Calculated properties

With PBE+D3(BJ), we obtain for VWAs₂Cl₂ (space group P-6m2) (at 6 GPa) a density of states within about 0.2 eV of the Fermi level of 0.586 states/eV per atom.

Calculations on InAg₂ (space group Cm) (+2.4% biaxial strain in the (001) plane, other dimensions held) with DFT-LDA yield a density of states within about 0.2 eV of the Fermi level of 0.235 states/eV per atom, an energy relative to the unstrained cell of 14.18 meV/atom and a mean in-plane stress, positive in tension of 4.898 GPa.

Calculations on Mo₂TaZrSi₄ (space group Pmm2) with DFT (PBE) yield a density of states within about 0.2 eV of the Fermi level of 0.639 states/eV per atom.

Calculations on ZnAgSi (space group P-6m2) with rSCAN yield a density of states within about 0.2 eV of the Fermi level of 0.189 states/eV per atom.

With DFT-LDA, we obtain for Ni₂AgSb (space group R-3m) (at 4.5 GPa) a density of states within about 0.2 eV of the Fermi level of 0.536 states/eV per atom.

With TPSS, we obtain for B2 MoW a density of states within about 0.2 eV of the Fermi level of 0.519 states/eV per atom and a mean Fermi velocity of 6.290 10⁵ m/s.

Calculations on Ti₂SiGe (space group Pmmm) (+1% biaxial strain in the (001) plane) with DFT (r2SCAN) yield a density of states within about 0.2 eV of the Fermi level of 0.532 states/eV per atom.

Calculations on AuHf₂ (space group I4/mmm) with DFT-LDA yield a density of states within about 0.2 eV of the Fermi level of 0.353 states/eV per atom and a mean Fermi velocity of 5.233 10⁵ m/s.

With DFT (r2SCAN), we obtain for AlB2-type VB₂ (-2% biaxial strain in the (0001) plane) a density of states within about 0.2 eV of the Fermi level of 0.384 states/eV per atom, a mean Fermi velocity of 5.170 10⁵ m/s, an energy relative to the unstrained cell of 15.96 meV/atom and a mean in-plane stress, positive in tension of -16.78 GPa.

With SCAN, we obtain for ReHfBa₂O₆ (space group P4/mmm) a density of states within about 0.2 eV of the Fermi level of 0.246 states/eV per atom.

Calculations on Ni₂CoMn (space group Pmmm) (+0.75% uniaxial strain along [010]) with BLYP yield a density of states within about 0.2 eV of the Fermi level of 0.940 states/eV per atom, a mean Fermi velocity of 2.675 10⁵ m/s, a spin polarisation near the Fermi level of -22.59 % and a largest spin moment on one atom of 3.186 μB.

With DFT-LDA, we obtain for NiPt₂RuSi₂ (space group R-3m) (at 5 GPa) a density of states within about 0.2 eV of the Fermi level of 0.914 states/eV per atom.

With PW91, we obtain for AlGaNAs (space group Pmm2) a density of states within about 0.2 eV of the Fermi level of 0.121 states/eV per atom.

With WC, we obtain for PtW₃ (space group Pm-3m) a density of states within about 0.2 eV of the Fermi level of 0.771 states/eV per atom and a mean Fermi velocity of 6.086 10⁵ m/s.

With DFT (PBEsol), we obtain for NbCrCSi (space group P4/mmm) a density of states within about 0.2 eV of the Fermi level of 0.583 states/eV per atom, a mean Fermi velocity of 3.510 10⁵ m/s, a spin polarisation near the Fermi level of 5.58 % and a largest spin moment on one atom of 1.671 μB.

Calculations on a 2D sheet of WNbTe₄ (+1% biaxial strain in its plane) with DFT (PBE) (remark: doubtful: the average over energy may be far from the value at the Fermi level itself, and can even change the other way) yield a density of states within about 0.2 eV of the Fermi level of 0.677 states/eV per atom.

With DFT (PBE), we obtain for a sheet of PbGeS2Se2 (+1.6% biaxial strain in its plane) a density of states within about 0.2 eV of the Fermi level of 0.270 states/eV per atom, an energy relative to the unstrained cell of 4.615 meV/atom and a mean in-plane stress, positive in tension of 1.179 N/m.

Calculations on Nb2CSi (space group Pmmn) (at 16 GPa) with PW91 yield a density of states within about 0.2 eV of the Fermi level of 0.520 states/eV per atom.

Calculations on Sn₂Si₃Ge₅ (space group R3m) (-4.5% uniaxial strain along [1-100], other dimensions held) with DFT (PBE) yield a density of states within about 0.2 eV of the Fermi level of 0.092 states/eV per atom, an energy relative to the unstrained cell of 18.11 meV/atom and a uniaxial stress, positive in tension of -5.155 GPa.

With optB88-vdW, we obtain for HgRh₂Li₄Si (space group R3m) a density of states within about 0.2 eV of the Fermi level of 0.402 states/eV per atom.

With WC, we obtain for CoRu (space group Cmmm) a density of states within about 0.2 eV of the Fermi level of 1.613 states/eV per atom, a mean Fermi velocity of 3.328 10⁵ m/s, a spin polarisation near the Fermi level of -20.58 % and a largest spin moment on one atom of 1.715 μB.

Calculations on PbNiCu₂S₄ (space group I-4) (+1.6% uniaxial strain along [001]) with revTPSS yield a density of states within about 0.2 eV of the Fermi level of 0.668 states/eV per atom.

With DFT (r2SCAN), we obtain for FeCrNa₂F₆ (space group C2/m) a density of states within about 0.2 eV of the Fermi level of 0.305 states/eV per atom, a spin polarisation near the Fermi level of -16.05 % and a largest spin moment on one atom of 3.409 μB.

With DFT-LDA, we obtain for hcp Ru (at 5 GPa) a density of states within about 0.2 eV of the Fermi level of 0.764 states/eV per atom and a mean Fermi velocity of 6.812 10⁵ m/s.